DFT results

With rev-vdW-DF2, we obtain for a sheet of α-SnSe (space group Pnma) (2 layers) a cleavage energy of 0.48 J/m2. With rVV10, we obtain for a nanosheet of 3R graphite (carbon) (number of layers: 4) (remark: doubtful) a cleavage energy of 0.49 J/m2. With PBE+D3(BJ), we obtain for a nanosheet of AsSbSeTe<sub>2</sub> (space group R3m) (1L) a cleavage energy of 0.47 J/m2. Calculations on a nanosheet of GaAlTe<sub>2</sub> (space group P3m1) (1L) with PBE+D3(BJ) yield a cleavage energy of 0.30 J/m2. Calculations on a nanosheet of SnPtSe<sub>4</sub> (space group C2/m) (number of layers: 2) with PBE+D3(BJ) yield a cleavage energy of 0.44 J/m2. Calculations on a sheet of In2Ga2SSe3 (space group Cm) (1 layer) with PBE+D3(BJ) yield a cleavage energy of 0.30 J/m2. With PBE+D3(BJ), we obtain for a nanosheet of LaZrBr<sub>2</sub> (space group R3m) (1L) a cleavage energy of 0.33 J/m2. Calculations on a nanosheet of 3R-molybdenum disulfide (number of layers: 4) with PBE+D3(BJ) yield a cleavage energy of 0.55 J/m2. Calculations on a nanosheet of 6H-lead iodide (1L) with PBE+D3(BJ) yield a cleavage energy of 0.20 J/m2. Calculations on a nanosheet of BiSb<sub>3</sub>Te<sub>6</sub> (space group Pm) (number of layers: 2) with PBE+D3(BJ) yield a cleavage energy of 0.45 J/m2. With PBE+D3(BJ), we obtain for a sheet of 3R-MoSSe (space group R3m) (4 layers) a cleavage energy of 0.65 J/m2. Calculations on a sheet of BiSbSeTe2 (space group R3m) (2 layers) with PBEsol+D3 yield a cleavage energy of 0.55 J/m2.